Ru(0001)-(2×2) with 0.25 ML of O in hcp sites, surface Ru atom (bonded to 9 Ru, and to Cl of the adsorbate; 1.2 Å below the adsorbate-free surface's top heavy atom; one of 2 alike) beside reacted SiH2Cl2 (split into ClHSi (on O and Ru), H (on Ru) and Cl (on Ru)), at a coverage of 0.99/nm²; PBEsol ΔSCF on r2SCAN+rVV10 geometries (remark: its lab check passed, but had no case like this; other products may be lower); Ru 3d5/2 binding energy (referenced to the Fermi level, calibrated to one measured line) 279.73 eV; Ru 3d5/2 binding energy shift relative to the substrate peak -0.26 eV